DFT results

When Sc5SeS5(100) surface (C2/m, monoclinic) (film thickness 10.9 Å) is calculated with LDA, the density of states N(E) averaged over approximately EF ± 0.2 eV is 0.515 states/eV per atom.
We ran r2SCAN+rVV10 on NiTa2S6 (C2/m, monoclinic) and found that its density of states N(E) averaged over approximately EF ± 0.2 eV is 0.124 states/eV per atom.
We ran PBEsol on MnFe4Ni5(110) surface (P4/m, tetragonal) (film thickness 7.8 Å) and found that its density of states N(E) averaged over approximately EF ± 0.2 eV is 0.990 states/eV per atom, its spin polarization near the Fermi level is -30.22 % and its maximum atom-resolved spin moment is 3.108 μ_B.
When Ru2BiO6(11-20) surface (P-31m, trigonal) (film thickness 7.8 Å) is calculated with BLYP, the density of states N(E) averaged over approximately EF ± 0.2 eV is 0.816 states/eV per atom.
When La6CO5(010) surface (C2/m, monoclinic) (film thickness 5.5 Å) is calculated with HISS, the density of states N(E) averaged over approximately EF ± 0.2 eV is 0.729 states/eV per atom.
When LaCoSb2(101) surface (P4/nmm, tetragonal) (film thickness 11.9 Å) is calculated with HSE06, the density of states N(E) averaged over approximately EF ± 0.2 eV is 0.260 states/eV per atom, the spin polarization near the Fermi level is -8.72 % and the maximum atom-resolved spin moment is 1.939 μ_B.
When V3Rh7(100) surface (C2/m, monoclinic) (film thickness 13.3 Å) is calculated with r2SCAN, the density of states N(E) averaged over approximately EF ± 0.2 eV is 0.855 states/eV per atom.
We ran vdW-DF3-opt2 on HfIr2Zn (Fm-3m, cubic) and found that its density of states N(E) averaged over approximately EF ± 0.2 eV is 0.123 states/eV per atom.